Simulation summary

Compound, Space group, Case, Method, Remark, Result
"Al/Al(100), single adatom at a close-packed step", -, -, transition-state theory on PBEsol with r2SCAN+rVV10's prefactor, the same calculation in r2SCAN+rVV10 missed its lab check on barriers, on-terrace surface-diffusion hopping rate per path at 25 °C 1700 s⁻¹; on-terrace surface-diffusion hopping rate per path at 100 °C 150000 s⁻¹; on-terrace surface-diffusion hopping rate per path at 250 °C 2.4e+07 s⁻¹; on-terrace surface-diffusion hopping rate per path at 400 °C 4.2e+08 s⁻¹
GeAsSe, Pnna, "interstitial C, in the growth that favours it most, with chemical potentials relative to the elements of 0 eV for C", r2SCAN+rVV10 with HSE06 band edges, a lower state may be missing; not checked against measurements, energy of formation for net charge +3 with the electron chemical potential at the VBM 2.87 eV; energy of formation for net charge +2 with the electron chemical potential at the VBM 2.61 eV; energy of formation for net charge +1 with the electron chemical potential at the VBM 2.35 eV; energy of formation for net charge 0 with the electron chemical potential at the VBM 3.27 eV; energy of formation for net charge -1 with the electron chemical potential at the VBM 4.92 eV; energy of formation for net charge -2 with the electron chemical potential at the VBM 6.65 eV